DFT results

the junction between In0.0625Ga0.9375As and Al0.0625Ga0.9375As grown on GaAs(001) was studied in HSE06 + spin-orbit coupling, where its conduction band offset ΔE_c (positive if lower in In0.0625Ga0.9375As) equals 0.113 eV, its valence band offset ΔE_v (positive if lower in Al0.0625Ga0.9375As) equals 0.0687 eV, its calculated band gap of In0.0625Ga0.9375As equals 1.19 eV and its calculated band gap of Al0.0625Ga0.9375As equals 1.37 eV.
an orthorhombic BaH2(011)/tetragonal MgF2(110) stack was studied in r2SCAN+rVV10, where its work of separation equals 1.08 J/m², its shortest interatomic distance across the interface equals 1.82 Å and its interfacial dipole energy equals -1.40 eV.